{"compound": "KNiBr3", "space_group": "Pnma", "method": "r²SCAN+U+rVV10", "distance to the next valence band of its spin [eV]": 0.00}